At the BEEF-vdW on rev-vdW-DF2 geometries level, an ordered monolayer of the amine C10H6F17N (R-NH2 → RNH2*, R = 1H,1H,2H,2H-perfluorodecyl) on bare anatase TiO$_{2}$(101) slab (2.58 molecules per nm², 1 per cell) (remark: this kind of calculation missed its lab check; such changes were mostly too negative) shows a coating-induced work function change Δφ from the vacuum level shift under flat-band conditions of -1.23 eV.
At the HSE06 ΔSCF on r²SCAN+rVV10 geometries level, a Hf atom (bonded to 4 O, and to O of the surface) of intact adsorbed Hf(OMe)4 on amorphous SiO$_{2}$ bearing 4.1 OH groups per square nanometer (coverage 0.69 per nm²) (remark: not checked against measurements; one small patch, and a learned potential made the glass; the surface is metastable, as it has a lower form; less sure for a transition metal in a compound) shows a core-level Hf 4f7/2 binding-energy shift (relative to Hf bonded to 4 O in gaseous Hf(OMe)4) of 0.48 eV.
According to PBE0-D3(BJ)//ωB97X-D3(BJ), ZnBr$_{2}$ → ZnBr + Br (gas phase) (remark: not checked against measurements) has a bond dissociation energy D_0 of 3.78 eV.
At the r²SCAN+rVV10 level, hydroxylated wurtzite ZnO(0001), with 5.6 bridging OH per nm² (remark: the slab has an unscreened polarization field; a thin slab's edges, which may be those of its other face) shows a valence band maximum relative to vacuum of -4.23 eV and a conduction-band minimum (CBM) referenced to vacuum of -2.66 eV.
At the r²SCAN+rVV10 level, the tetragonal (P42/nmc) phase of ZrO$_{2}$ doped with Mg on 3.12% of cation sites, with 1.56% of the O sites vacant for charge compensation (clamped to the polar phase's (001) plane at 0% biaxial strain, in its own lowest orientation, one quasi-random Zr31MgO63 cell) shows a V/N$_{cation}$ of 33.77 Å^3 and a mean in-plane stress (tensile positive) of 1.4 GPa.
According to ωB97M-V/SMD//B3LYP-D4 with 12 explicit outer waters, the dissociation of [Fe(OH)$_{3}$(H$_{2}$O)]⁻ into [Fe(OH)$_{4}$]²⁻ and H⁺ in water (remark: this method missed its lab check; the method's mean absolute error on like measurements is 1.6 log units) has an ionisation constant pKa at 25 °C of 13.2 and a Δ$_{r}$G° at 25 °C of 75.2 kJ mol⁻¹.
At the B2GP-PLYP-D3(BJ)//ωB97X-D3(BJ) level, the gas-phase EI fragmentation pathway AsCl$_{2}$(NCO) + e⁻ → AsCl(NCO) + Cl⁺ + 2e⁻ (remark: not checked against measurements) shows a 0 K thermochemical limit for the reaction of 16.02 eV.
At the r²SCAN+rVV10//rev-vdW-DF2 level, SiH$_{2}$F$_{2}$* → SiH$_{2}$F* + F* on the Si-terminated C54-TiSi$_{2}$(111) surface (remark: not checked against measurements) shows a ΔE of reaction with adsorbates at infinite separation of 0.26 eV.
According to r²SCAN+rVV10, a single Fe atom adsorbed on a free-standing 1H-MoS$_{2}$ monolayer containing one substitutional Nb at one Mo site (remark: this method missed its lab check; the path crosses beside the opening) has a transition-state energy for penetration relative to the free atom of -0.77 eV, an energy change on moving one Fe atom from the bulk to the transition state for crossing the sheet of 4.11 eV and a transition-state energy for passing through the sheet, relative to an adatom on the pristine sheet of 1.30 eV.
According to LC-ωPBE-D3(BJ)/SMD//B3LYP-D4 with no outer waters, the aqueous conversion of [Ni(C6H4O2)(OH)(H2O)3]⁻ (octahedral, triplet, ligand bound by 2 phenolic O) to [Ni(C6H4O2)(OH)(H2O)2]⁻ (square pyramidal, triplet, ligand bound by 2 phenolic O) (balanced by liquid water; ligand, in any protonation state: catecholate) (remark: not checked against measurements) has a standard ΔG at 25 °C of -2.2 kJ mol⁻¹.
According to r²SCAN-D4/SMD//B3LYP-D4, cleavage of the Si–C bond of Si(OH)$_{3}$–CH$_{3}$, a molecular model of a low-κ organosilicate dielectric, by a pair of HF molecules in water (3 further explicit waters, etchant at 1 mol/L, its parts already together, associative path) (remark: this method missed its lab check) has a G(reactant complex) − G(separated reactants) at 25 °C of 15.1 kJ mol⁻¹, an activation free energy from the separated reactants to the first transition state (Si–F bond formation) at 25 °C of 63.2 kJ mol⁻¹, a G(adduct intermediate) − G(separated reactants) at 25 °C of 54.7 kJ mol⁻¹, a Gibbs free energy change from the separate reactants to transition state 2 (Si–C bond rupture with 2 H transfers) at 25 °C of 146.9 kJ mol⁻¹ and a Gibbs free energy of the product complex relative to the separated reactants at 25 °C of -95.2 kJ mol⁻¹.
At the r²SCAN level, an O atom (bonded to 2 In and 2 Zn; 2.75 Å from the defect) at an O vacancy holding one H (charge +1; as H on metal; the missing O was bonded to 1 In, 2 Ga and 1 Zn; nearest metals Zn at 2.0 Å, Ga at 2.2 Å, In at 2.3 Å, Zn at 3.3 Å and Ga at 3.4 Å) in amorphous form of InGaZnO$_{4}$ (remark: such values missed their lab check; a learned potential made the glass; includes a lasting rearrangement of the glass) shows a C_Q(¹⁷O) of -2.57 MHz and a quadrupolar asymmetry of 0.79.